r2SCAN+rVV10 run on Na₂H₂Ni₃P₂O₁₀ in #2 finished: largest spin moment on one atom = 1.689 μB
HSE06 run on Rb₂MnHgCl₆(112̄0) surface in #148, 10.9 Å thick layer (remark: not the ground state) finished: largest spin moment on one atom = 4.535 μB
SCAN+rVV10 run on CsFeF4 in P4/nmm (remark: not the ground state) finished: largest spin moment on one atom = 4.304 μB
HSE06 run on NdAlH₆(112̄0) surface in #166, 6.3 Å thick layer finished: largest spin moment on one atom = 2.847 μB
r2SCAN+rVV10 run on Nb₂WReSe₈ in #25 finished: largest spin moment on one atom = 0.460 μB
PBEsol run on Co2Cu5 in Immm, (100) surface, 6.1 Å film finished: largest spin moment on one atom = 1.680 μB
HSE06 run on UCuBi₂(100) surface in #129, 4.5 Å thick layer (remark: not the ground state) finished: largest spin moment on one atom = 2.622 μB
HSE06 run on HfFe4Ge6 in I-42m, (001) surface, 4.3 Å film finished: largest spin moment on one atom = 2.996 μB